Calculated properties

crystal  symmetry  system  theory  remark  result
Pd7In  I4/mmm, #139  under uniaxial strain of +3% in the [100] direction  vdW-DF-C09  -  D(E) averaged from about 0.2 eV below to about 0.2 eV above EF 1.267 states/eV per atom
MgRuNi2C  P4/mmm, #123  -  AM05  -  V/N 11 A^3/atom
BI3  P6_3/m, #176  at a pressure of 6 GPa  rVV10  without LO-TO splitting  top zone-centre optical mode 683 cm-1
InGa5PAs5  P3m1, #156  -  hybrid DFT (HSE06)  -  heat of formation -0.4 eV/atom
Nb7MoC4  P3m1, #156  -  DFT (r2SCAN)  -  V/N 14 A^3/atom
KAuO2  Cmcm, #63  -  DFT (r2SCAN)  -  computed electronic band gap 1.8 eV
Hf2PtS5Se  P3m1, #156  under uniaxial strain of +2% in the [1-100] direction  DFT (LDA)  -  computed direct band gap 1.094 eV
HfAuAl  P-6m2, #187  -  DFT-PBEsol  -  heat of formation -0.6 eV/atom
Rb4AuCl3  Cmmm  -  DFT-PBEsol  -  V/N 36 A^3/atom
YGa2Ge2  P-3m1, #164  in the unit cell of YAl2Ge2  hybrid DFT (HSE06)  -  D(E) averaged from about 0.2 eV below to about 0.2 eV above EF 0.284 states/eV per atom
Ag2Al2SSe3  C2  +1.2% uniaxial strain along [100]  DFT-PBEsol  doubtful  mean electronic dielectric constant ε∞ 7.074; mean long-wavelength refractive index 2.660
CsRb3Br8  Cm, #8  -  DFT-PBEsol  -  isotropic aggregate VS 0.973 km s⁻¹; Debye temperature from elastic constants 94.53 K